Calculated properties

Ir3RhSi4 (space group Pm) by r2SCAN -> average volume of rhodium atoms by Bader partitioning 16.4 Å3, average volume of iridium atoms by Bader partitioning 19.2 Å3, average volume of silicon atoms by Bader partitioning 9.4 Å3
Cs3P6N11 (space group P4132) by r2SCAN -> average volume of cesium atoms by Bader partitioning 34.8 Å3, average volume of phosphorus atoms by Bader partitioning 3.4 Å3, average volume of nitrogen atoms by Bader partitioning 16.4 Å3
PaLaN2Te (space group I4mm) by r2SCAN -> average volume of lanthanum atoms by Bader partitioning 20.4 Å3, average volume of protactinium atoms by Bader partitioning 19.1 Å3, average volume of nitrogen atoms by Bader partitioning 13.4 Å3, average volume of tellurium atoms by Bader partitioning 39.5 Å3
InTlRb2O4 (space group P2/m) by r2SCAN -> average volume of rubidium atoms by Bader partitioning 21.8 Å3, average volume of thallium atoms by Bader partitioning 16.4 Å3, average volume of indium atoms by Bader partitioning 12.6 Å3, average volume of oxygen atoms by Bader partitioning 14.2 Å3